First-principles data

| Formula | Space group | Method | Resistivity–mean free path product along the worst axis [×10⁻¹⁶ Ω m²] |
|---|---|---|---|
| NbZn$_{15}$ | P$\bar{6}$m2, hexagonal | r2SCAN meta-GGA | 20.3 |